monoclinic HfO₂ in P2₁/c, Hf-site Pd, charge +1, spin 1/2, about C1 symmetry, nucleus: Hf with 7 O at 2.03 to 2.33 Å, 2.33 Å from the atom with the most spin; r2SCAN on HSE06 geometries (remark: hardly checked against measurements for such a metal; the isotropic part lacks core polarization); isotropic component of the ¹⁷⁷Hf hyperfine tensor -12.3 MHz; ¹⁷⁷Hf anisotropic hyperfine parameter b (A∥ = a + 2b) -0.57 MHz
β-Si₃N₄(0001) slab capped with 6.0 NH₂/nm² and 6.0 NH/nm², etch step (*N)2(*NH)SiF + HF(g) → (*N)2SiF2···*NH2 (HF adding across the Si-N back bond (to *NH); biaxially strained by -4%), 1.38 nm² cell; transition-state theory on r2SCAN+rVV10 (remark: this method missed its lab check on barriers; a lower path may exist); log10 of the forward rate constant (s⁻¹) at 25 °C, starting from the adsorbed reactant -17.1; log10 of the forward rate constant (s⁻¹) at 250 °C, starting from the adsorbed reactant -4.4; log10 of the forward rate constant (s⁻¹) at 600 °C, starting from the adsorbed reactant 2.4
cyclo[CH(SiI3)CHCHCHCH] adsorbed on Si/Ti-terminated Ti5Si3(0001); detailed balance with unit sticking on rev-vdW-DF2 (remark: this method missed its lab check on binding energies; the program warned about an electronic state; some starts fell apart, so it may be short-lived); desorption rate constant at 200 °C, log10(k/s⁻¹) -6.9; desorption rate constant at 300 °C, log10(k/s⁻¹) -2.3; desorption rate constant at 400 °C, log10(k/s⁻¹) 0.9
Al(dmap)Cl2 adsorbed on Al-terminated Ni2Al3(10-11), dmap: 1-dimethylamino-2-propoxide; detailed balance with unit sticking on RPBE//rev-vdW-DF2 (remark: the same calculation in rev-vdW-DF2 missed its lab check on binding energies); desorption rate constant at 200 °C, log10(k/s⁻¹) 11.2; desorption rate constant at 300 °C, log10(k/s⁻¹) 12.3; desorption rate constant at 400 °C, log10(k/s⁻¹) 13.1